| formula | system | functional | remark | thermochemical threshold energy at 0 K [eV] |
|---|---|---|---|---|
| electron-induced charge-separating dissociation of the isolated MoO2Cl2(THF) complex into MoO2Cl2⁻ and THF⁺, with the electron scattered | thf: tetrahydrofuran | B2GP-PLYP-D3(BJ)//ωB97X-D3(BJ) | not checked against measurements | 7.60 |
| gas-phase dissociative electron attachment e⁻ + LaCp2H → LaCp2 + H⁻ | - | B2GP-PLYP-D3(BJ)//ωB97X-D3(BJ) | not checked against measurements | 2.32 |
| gas-phase dissociative ionization e⁻ + PtCl2(tmeda) → PtCl2⁺ + tmeda + 2 e⁻ | tmeda: tetramethylethylenediamine | PBE0-D3(BJ)//ωB97X-D3(BJ) | not checked against measurements | 13.64 |
| gas-phase dissociative ionization e⁻ + PtCl2(PMe3) → PtCl2⁺ + PMe3 + 2 e⁻ | - | r2SCAN-D4//ωB97X-D3(BJ) | not checked against measurements | 13.39 |
| gas-phase dissociative ionization e⁻ + ScCl3(PMe3) → ScCl2(PMe3) + Cl⁺ + 2 e⁻ | - | r2SCAN-D4//ωB97X-D3(BJ) | not checked against measurements | 18.52 |
| gas-phase dissociative electron attachment e⁻ + PtHMe(cod) → PtH(cod)⁻ (rearranged) + CH3 | cod: 1,5-cyclooctadiene | B2GP-PLYP-D3(BJ)//ωB97X-D3(BJ) | not checked against measurements | 1.87 |
| gas-phase ion-pair formation e⁻ + PtMe3(NH2) → PtMe2(NH2)⁺ + CH3⁻ + e⁻ | - | B2GP-PLYP-D3(BJ)//ωB97X-D3(BJ) | not checked against measurements | 9.31 |
| gas-phase dissociative ionization e⁻ + MnCp(CO)(NCMe) → MnCp(CO) + MeCN⁺ + 2 e⁻ | NCMe: acetonitrile | ωB97M-V//ωB97X-D3(BJ) | not checked against measurements; a ground state's spin is unsure | 12.41 |
| the gas-phase dissociative ionization e⁻ + Cu(hfac)2 → Cu(hfac)⁺ + hfac + 2 e⁻ | hfac: hexafluoroacetylacetonato | PBE0-D3(BJ)//ωB97X-D3(BJ) | not checked against measurements | 11.97 |
| gas-phase dissociative electron attachment e⁻ + V(NtBu)Br3 → VBr3⁻ + NtBu | - | ωB97M-V//ωB97X-D3(BJ) | not checked against measurements; far from the other functionals; the double hybrid and the other functionals disagree | 0.17 |
| the gas-phase dissociative ionization e⁻ + GaBr3(NHMe2) → GaBr2(NHMe2) + Br⁺ + 2 e⁻ | - | CCSD(T)//ωB97X-D3(BJ) | not checked against measurements | 15.60 |
| gas-phase dissociative electron attachment e⁻ + ZrH(vinyl)3 → ZrH(vinyl)2 + C2H3⁻ | - | r2SCAN-D4//ωB97X-D3(BJ) | not checked against measurements | 2.77 |
| gas-phase dissociative ionization e⁻ + WO(NMe2)2 → WO(NMe2) + NMe2⁺ (rearranged) + 2 e⁻ | - | B2GP-PLYP-D3(BJ)//ωB97X-D3(BJ) | not checked against measurements | 10.18 |
| gas-phase electron-impact dissociative ionization of Y(iPr)Cl2 to YCl2⁺ + iPr + 2 e⁻ | - | PBE0-D3(BJ)//ωB97X-D3(BJ) | not checked against measurements | 9.07 |
| gas-phase EI fragmentation ZnCl(OAc) + e⁻ → [Zn(OAc)]⁺ + Cl + 2e⁻ | - | CCSD(T)//ωB97X-D3(BJ) | not checked against measurements | 12.43 |
| gas-phase dissociative electron attachment e⁻ + La(SiMe3)Cl2 → LaCl2⁻ + SiMe3 | - | r2SCAN-D4//ωB97X-D3(BJ) | not checked against measurements | 0.94 |
| gas-phase dissociative ionization e⁻ + Ru(NH2)(hfac)(CO)2 → Ru(hfac)(CO)2⁺ + NH2 + 2 e⁻ | hfac: hexafluoroacetylacetonato | ωB97M-V//ωB97X-D3(BJ) | not checked against measurements | 10.49 |
| gas-phase ion-pair formation e⁻ + YEt2(NH2) → YEt2⁺ + NH2⁻ + e⁻ | - | ωB97M-V//ωB97X-D3(BJ) | not checked against measurements | 8.75 |
| gas-phase dissociative electron attachment e⁻ + YCp2H → YCp2 + H⁻ | - | PBE0-D3(BJ)//ωB97X-D3(BJ) | not checked against measurements | 2.46 |
| gas-phase ion-pair formation e⁻ + ScCp2H → ScCp2⁺ + H⁻ + e⁻ | - | ωB97M-V//ωB97X-D3(BJ) | not checked against measurements | 7.28 |
| the gas-phase dissociative ionization e⁻ + LaCl2(NiPr2) → LaCl2⁺ + NiPr2 + 2 e⁻ | - | B2GP-PLYP-D3(BJ)//ωB97X-D3(BJ) | not checked against measurements | 9.83 |
| gas-phase dissociative ionization e⁻ + Y(NHMe)3 → Y(NHMe)2 + NHMe⁺ (rearranged) + 2 e⁻ | - | ωB97M-V//ωB97X-D3(BJ) | not checked against measurements | 9.78 |
| gas-phase dissociative ionization e⁻ + PdCpH → PdH + Cp⁺ + 2 e⁻ | - | B2GP-PLYP-D3(BJ)//ωB97X-D3(BJ) | not checked against measurements | 10.48 |
| gas-phase dissociative electron attachment e⁻ + NiH(dmamp) → NiH⁻ + dmamp | dmamp: 1-dimethylamino-2-methyl-2-propoxo | B2GP-PLYP-D3(BJ)//ωB97X-D3(BJ) | not checked against measurements; a ground state's spin is unsure | 3.85 |